Crystal  Space group  Functional  Result
Cr4Mn3Ru  Pmmm  r2SCAN  density of states within about 0.2 eV of the Fermi energy 1.436 states/eV per atom
CaBePH  P3m1  SevenNet-0 (machine-learned potential)  bulk modulus B 70 GPa